First-principles data

compound & space group & system & functional & remark & maximum host-atom displacement [Å] \\
\hline
Nb$_4$AlB (niobium aluminum boride) & P4/mcc & V$_{Nb}$ (q = 0) defect, 24-atom cell & r²SCAN & - & 0.273 \\
Co3Ni5 & P2/m & neutral C interstitial, 32-atom cell & r²SCAN & - & 0.138 \\
Pd$_{12}$Au$_3$Sb (palladium gold antimonide) & P4/mmm & H$_{i}$ (q = 0) defect, 32-atom cell & r²SCAN & - & 0.037 \\
MnPt4PdAs & P4/mmm & neutral Pd interstitial, 28-atom cell & r²SCAN & - & 0.113 \\
MnFe$_6$Ga intermetallic & P$\bar{6}$m2 & He$_{i}$ (q = 0) defect, 24-atom cell & GGA-PBEsol & doubtful & 0.301 \\
Ti$_6$NiBi$_2$ intermetallic & P31m & Ni$_{i}$ (q = 0) defect, 27-atom cell & r²SCAN & - & 0.411 \\
LaYBi$_2$ intermetallic & R$\bar{3}$m & Li$_{i}$ (q = 0) defect, 28-atom cell & r²SCAN & - & 0.175 \\
TiCoAl4 & Amm2 & neutral C interstitial, 36-atom cell & r²SCAN & - & 0.169 \\
Mg4La2RhAg & Amm2 & neutral Ag interstitial, 32-atom cell & r²SCAN & - & 2.737 \\
InMnVF6 & P312 & neutral V interstitial, 27-atom cell & r²SCAN & - & 0.423 \\
AlAsCaO & P6$_3$mc & Ar$_{i}$ (q = 0) defect, 32-atom cell & r²SCAN & - & 0.267 \\
CaLa$_2$Pd$_2$ intermetallic & P4/mbm & Ca$_{i}$ (q = 0) defect, 30-atom cell & r²SCAN & - & 3.257 \\
AsNiSb & Pmn2$_1$ & N$_{i}$ (q = 0) defect, 24-atom cell & r²SCAN & - & 0.495 \\
Cd$_4$Zn$_3$Te$_7$ (cadmium zinc telluride) & Imm2 & Cu$_{i}$ (q = 0) defect, 28-atom cell & r²SCAN & - & 0.591 \\
TaNb$_2$MoS$_8$ (tantalum niobium molybdenum sulfide) & Pmm2 & Nb$_{i}$ (q = 0) defect, 24-atom cell & r²SCAN+D3(BJ) & - & 0.149 \\
anti-Ruddlesden–Popper Bi$_2$Ca$_4$O & - & V$_{Ca}$ (q = 0) defect (14-fold site), 35-atom cell & r²SCAN & - & 0.195 \\
TaRh$_2$Ga intermetallic & P4/mmm & V$_{Rh}$ (q = 0) defect, 32-atom cell & r²SCAN & - & 0.140 \\
Sc$_2$HfZr$_4$Ti intermetallic & P4/mmm & O$_{i}$ (q = 0) defect, 32-atom cell & r²SCAN & - & 0.090 \\
NbCo$_9$Al$_2$ intermetallic & P4/mmm & N$_{i}$ (q = 0) defect, 48-atom cell & GGA-PBEsol & - & 0.112 \\
Ta8Mo & I4/mmm & neutral H interstitial, 27-atom cell & r²SCAN & - & 0.071 \\
RuTlTeO6 & P312 & neutral O interstitial, 27-atom cell & GGA-PBEsol & - & 0.887 \\
Ti3N & P6322 & neutral Ti interstitial, 24-atom cell & r²SCAN & - & 0.348 \\
Cu9ZnGa2 & P4/mmm & neutral H interstitial, 48-atom cell & r²SCAN & - & 0.046 \\
Cu2In3Ga & P-4m2 & neutral O interstitial, 24-atom cell & r²SCAN & - & 0.432 \\
Ba2MgAu4Ge3 & P-4m2 & neutral Mg interstitial, 30-atom cell & r²SCAN & - & 2.856 \\
Pb$_4$S$_3$Te & Pm & Te$_{i}$ (q = 0) defect, 32-atom cell & r²SCAN+rVV10 & - & 1.820 \\
C$_3$OSc$_8$Se$_3$ & R$\bar{3}$m & N$_{i}$ (q = 0) defect, 30-atom cell & r²SCAN & - & 0.295 \\
CsPd2F5 & C2/m & neutral He interstitial, 32-atom cell & r²SCAN & doubtful: the cells may differ in a second way, such as a distortion that only some of them made, so their differences needn't come from the stated change & 0.680 \\
Ge$_2$Si$_5$Sn & P$\bar{4}$2m & Sn$_{i}$ (q = 0) defect, 32-atom cell & r²SCAN & doubtful: a label or description may not fit the structure that was computed & 2.375 \\
Ca$_2$LaFeO$_6$ (calcium lanthanum iron oxide) & R$\bar{3}$ & V$_{O}$ (q = 0) defect, 40-atom cell & r²SCAN & not the ground state & 0.639 \\
TaRu$_3$B (tantalum ruthenium boride) & Pm$\bar{3}$m & Ta$_{i}$ (q = 0) defect, 40-atom cell & r²SCAN & - & 0.750 \\
Hf$_2$S$_5$Se$_3$Zr$_2$ & P3m1 & Li$_{i}$ (q = 0) defect, 36-atom cell & r²SCAN+D3(BJ) & - & 0.134 \\